Zr3In2Al [P4/mmm] by DFT-r2SCAN → density of states within about 0.2 eV of the Fermi energy 0.623 states/eV per atom